Simulation summary

Calculations on the (110) face of monoclinic Al5Ga4Zn (No. 10) (8.1 Å slab) with PET-OMat-S (machine-learned potential) yield a surface energy σ of 0.6 J m⁻².

With r²SCAN, we obtain for the (010) face of monoclinic Ca2Sr3Ba4 (No. 12) (13.3 Å slab) a surface energy σ of 0.4 J m⁻².

Calculations on the (10-10) surface of Mg3Ir2CuIn3 (P-62m) (13.2 Å film) with r²SCAN+D3(BJ)-ATM yield a surface energy σ of 1.5 J m⁻².

With mBEEF, we obtain for the (11-20) face of rhombohedral ZnCuIrSr (No. 160) (4.3 Å slab) (remark: doubtful: it includes the strain energy of another functional's geometry) a surface energy σ of 1.0 J m⁻².

With PBEsol, we obtain for the (110) face of Heusler InPt2Sc (4.6 Å slab) a surface energy σ of 1.2 J m⁻².

With MS-PBEl, we obtain for the (110) face of tetragonal RhLaP (No. 109) (7.2 Å slab) (remark: doubtful: it includes the strain energy of another functional's geometry) a surface energy σ of 1.1 J m⁻².

Calculations on the (101) face of tetragonal Tl2SeI4 (No. 139) (11.7 Å slab) with r²SCAN yield a surface energy σ of 0.1 J m⁻².

Calculations on the (010) face of orthorhombic BiCuS2 (No. 43) (9.7 Å slab) with r²SCAN+D4 (remark: doubtful: the cells may differ in a second way, such as a distortion that only some of them made, so their differences needn't come from the stated change) yield a surface energy σ of 0.3 J m⁻².